DFT results

| formula | case | method | remark | Mayer bond order of the forming H-C bond |
|---|---|---|---|---|
| the transition state of the gas-phase reaction MoH2Cp2 + Si(OH)(NH2)3 → MoH2(OSi(NH2)3)Cp + CpH | singlet path; second reactant: a molecular model of a silanol on nitride; surface modeled: silicon nitride | ωB97X-D3(BJ) | another of the model's groups binds in the highest saddle, which may lie too low | 0.48 |